According to Stillinger-Weber (force field), HgCd<sub>3</sub>SeTe<sub>3</sub> (Cm) has a compression modulus of 45 GPa.

According to DFT (PBEsol), SnCuAg<sub>2</sub> (Pmmn) has a volume of 16.8 A^3/atom.

According to rVV10, W<sub>3</sub>NbS<sub>6</sub>Te<sub>2</sub> (Cm) has a DOS within ~0.4 eV of E<sub>F</sub> of 0.324 states/eV per atom.

At the r2SCAN meta-GGA level, the Ga<sub>2</sub>S<sub>2</sub>Te (010) surface (Cc) (6.9 Å thick layer) shows a surface energy σ of 0.54 J m-2.

According to GW (G0W0@r2SCAN), Li10CuAgO8 (C2/m) has an E<sub>onset</sub> (α = 10 μm⁻¹) of 3.957 eV, a 589 nm reflectivity of 10.68 %, a refractive index at 589 nm of 1.971, an imaginary part of the refractive index at 589 nm of 0.000, a refractive index at 193 nm of 1.762 and an imaginary part of the refractive index at 193 nm of 1.042.

At the HSE06 hybrid DFT level, a Bi-on-Cu substitution (Bi<sub>Cu</sub>) in a sheet of CrCu<sub>2</sub>Se<sub>4</sub> (1 in every 8 substituted) shows an EA of 5.26 eV.

According to DFT (PBEsol), MgFePd6 (P4/mmm) has a total magnetic moment per atom of 0.51 Bohr magnetons per atom.

According to SevenNet-l3i5 (machine-learned potential), a neutral native Rb interstitial (Rb<sub>i</sub>) in AlRb<sub>6</sub>Sb<sub>3</sub> (P2<sub>1</sub>/m) (40-atom supercell, referenced to the pure elements) has a formation enthalpy of 0.55 eV.